| crystal | symmetry | system | theory | remark | result |
|---|---|---|---|---|---|
| niobium manganese germanide Nb2Mn3Ge | R-3m | neutral Ge antisite on the Nb site, 24-atom cell | PBEsol | - | DOS near EF (about ±0.4 eV) 1.059 states/eV per atom; spin polarisation of the electronic states near the Fermi level 40.81 %; largest atomic spin magnetic moment 1.039 Bohr magnetons |
| Cu4Al3 intermetallic | R3 | - | PBEsol | - | DOS near EF (about ±0.4 eV) 0.287 states/eV per atom; modulus of rigidity (Hill average) 48.53 GPa; aggregate Young's modulus Y (VRH) 129.6 GPa; c11 200.3 GPa; c12 99.64 GPa; c13 83.70 GPa |
| barium calcium iron selenide Ba2CaFeSe6 | C2/m | - | SOGGA | - | DOS near EF (about ±0.4 eV) 0.355 states/eV per atom; spin polarisation of the electronic states near the Fermi level -58.78 %; largest atomic spin magnetic moment 3.024 Bohr magnetons |
| A15 niobium-germanium | - | Ge-site Zn, 1 in 8 | vdW-DF3-opt1 | - | DOS near EF (about ±0.4 eV) 1.129 states/eV per atom |
| niobium telluride Nb5Te4 | I4/m | Nb-site Zn (12-fold site), 1 in 25 | HSE06 | - | DOS near EF (about ±0.4 eV) 0.312 states/eV per atom |
| SrMgHfPt2 intermetallic | I-4m2 | - | r2SCAN | - | DOS near EF (about ±0.4 eV) 0.622 states/eV per atom |
| barium copper arsenide BaCuAs | P63/mmc | - | SG4 | - | DOS near EF (about ±0.4 eV) 0.183 states/eV per atom |
| SrAu3Ag2 | P6/mmm | neutral Ag-on-Au antisite, 36-atom cell | HSE06 | - | DOS near EF (about ±0.4 eV) 0.338 states/eV per atom |
| Ta2MoAlN2 | P4/nmm | Ga substituting for Al, 1 in 8 | HISS | - | DOS near EF (about ±0.4 eV) 0.217 states/eV per atom |
| tantalum tungsten molybdenum sulfide TaW2MoS8 | P1 | neutral S antisite on the W site (site 1 of 2), 24-atom cell | optB88-vdW | - | DOS near EF (about ±0.4 eV) 0.181 states/eV per atom |
| CrZn3Ir5 intermetallic | Imm2 | - | r2SCAN | - | DOS near EF (about ±0.4 eV) 0.675 states/eV per atom; spin polarisation of the electronic states near the Fermi level 15.39 %; largest atomic spin magnetic moment 2.672 Bohr magnetons; mixing enthalpy with respect to I4/mmm CrIr8 and I4/mmm CrZn8 -74.28 meV atom⁻¹ |
| Ba3NiRu2Ir3Sb5As | P1 | - | PBEsol | - | DOS near EF (about ±0.4 eV) 0.605 states/eV per atom; mixing enthalpy with respect to F222 Ba3NiRu2Ir3As6 and F222 Ba3NiRu2Ir3Sb6 4.419 meV atom⁻¹ |
| BaCaZnIn intermetallic | F-43m | - | PBEsol | - | DOS near EF (about ±0.4 eV) 0.727 states/eV per atom |
| Ba5Al6 intermetallic | P-6m2 | - | HSE06 | - | DOS near EF (about ±0.4 eV) 0.564 states/eV per atom |
| ScFeRuCP | Cmc21 | - | r2SCAN | - | DOS near EF (about ±0.4 eV) 0.460 states/eV per atom; mixing enthalpy with respect to Cmcm ScFe2CP and Cmcm ScRu2CP 15.15 meV atom⁻¹ |
| r-TiAl2 | - | Ti-site Ta, 1 in 8 | LDA | - | DOS near EF (about ±0.4 eV) 0.476 states/eV per atom |
| MgY2Pd3Al4 intermetallic | P-4m2 | neutral missing Al atom (site 3 of 3), 30-atom cell | HSE06 | - | DOS near EF (about ±0.4 eV) 0.484 states/eV per atom |
| Ti3Nb13 intermetallic | Amm2 | Ti-site Mo (next to 12 Nb and 2 Ti), 1 in 6 | r2SCAN+SOC | - | DOS near EF (about ±0.4 eV) 1.379 states/eV per atom |
| SrPd2GeP | I4mm | - | PBEsol | - | DOS near EF (about ±0.4 eV) 0.487 states/eV per atom |
| Ti7Al6 intermetallic | R-3m | neutral missing Ti atom (16-fold site), 52-atom cell | r2SCAN+D3(BJ)-ATM | - | DOS near EF (about ±0.4 eV) 0.744 states/eV per atom |
| cadmium mercury oxide Cd5HgO6 | C2/m | - | PBEsol | doubtful: the average over energy may be far from the value at the Fermi level itself, and can even change the other way | DOS near EF (about ±0.4 eV) 0.291 states/eV per atom |
| Mo3Re2S10 | Cm | neutral Re vacancy (site 2 of 2), 30-atom cell | optB86b-vdW | doubtful: the average over energy may be far from the value at the Fermi level itself, and can even change the other way | DOS near EF (about ±0.4 eV) 0.314 states/eV per atom |
| RhAgP2O8 | C2/m | - | r2SCAN | - | DOS near EF (about ±0.4 eV) 0.429 states/eV per atom; spin polarisation of the electronic states near the Fermi level -21.86 %; largest atomic spin magnetic moment 0.439 Bohr magnetons |
| NbW3S7Te | P3m1 | neutral Nb interstitial, 36-atom cell | rVV10 | - | DOS near EF (about ±0.4 eV) 0.397 states/eV per atom |